First-principles data

orthorhombic TaAu5 (space group #38), (010)-oriented surface, slab thickness = 5.6 Å by r²SCAN (remark: doubtful: the cells may differ in a second way, such as a distortion that only some of them made, so their differences needn't come from the stated change) → work function φ 5.02 eV
tetragonal Y2Pd2In (space group #127), (100)-oriented surface, slab thickness = 3.8 Å by HSE → work function φ 3.21 eV